Simulation summary

lone Ni ad-atom on Ta(100)
functional: RPBE
remark: the same calculation in r2SCAN+rVV10 missed its lab check on metal adatoms
adsorption energy relative to the free atom (negative = bound): -4.707 eV

Ge monomer on monolayer MoTe<sub>2</sub>
functional: rev-vdW-DF2
remark: not checked against measurements; functionals disagree on its spin
adsorption energy relative to the free atom (negative = bound): -1.287 eV

isolated W adatom on W(110) with in-surface Ag at a concentration of 1/4 ML
functional: RPBE
remark: the same calculation in r2SCAN+rVV10 missed its lab check on metal adatoms; the added element's arrangement is assumed
adsorption energy relative to the free atom (negative = bound): -6.483 eV

single Na adatom on diamond(111) with one H on each top C atom
functional: GGA-PBEsol
remark: the same calculation in r2SCAN+rVV10 missed its lab check on metal adatoms
adsorption energy relative to the free atom (negative = bound): -0.075 eV

single Co adatom on the Cu(100) surface whose outermost layer is one-quarter Au
functional: GGA-PBEsol
remark: the same calculation in r2SCAN+rVV10 missed its lab check on metal adatoms; the added element's arrangement is assumed
adsorption energy relative to the free atom (negative = bound): -3.605 eV

single Zn atom adsorbed on TiN(111) with a monolayer of NH in the positions the next N layer would occupy
functional: r²SCAN+rVV10
remark: this method missed its lab check on metal adatoms; an idealized termination
adsorption energy relative to the free atom (negative = bound): -0.210 eV

Au/hydroxylated α-Al<sub>2</sub>O<sub>3</sub>(0001) (single adatom, 15.3 bridging OH per nm²)
functional: rev-vdW-DF2
remark: the same calculation in r2SCAN+rVV10 missed its lab check on metal adatoms
adsorption energy relative to the free atom (negative = bound): -0.817 eV
adsorption energy from the free atom, in one structure with a surface group's bond to H opened: -0.100 eV

lone Cl ad-atom on Zr(0001)
functional: RPBE
remark: not checked against measurements; the program warned about an electronic state; the slab's magnetism may be an artefact
adsorption energy relative to the free atom (negative = bound): -4.675 eV

a single Cu adatom on monolayer h-BN under 3% of biaxial tension
functional: HSE06+D3(BJ)//r²SCAN+rVV10
remark: the same calculation in r2SCAN+rVV10 missed its lab check on metal adatoms
adsorption energy relative to the free atom (negative = bound): -0.275 eV

a single Sn adatom on Ni(100)
functional: RPBE
remark: the same calculation in r2SCAN+rVV10 missed its lab check on metal adatoms
adsorption energy relative to the free atom (negative = bound): -3.999 eV

a single Pd adatom on Os(0001)
functional: RPBE
remark: the same calculation in r2SCAN+rVV10 missed its lab check on metal adatoms
adsorption energy relative to the free atom (negative = bound): -3.359 eV

a single Sb adatom on Si(100)-(2×1), with one H on each dimer atom
functional: rev-vdW-DF2
remark: not checked against measurements
adsorption energy relative to the free atom (negative = bound): -2.205 eV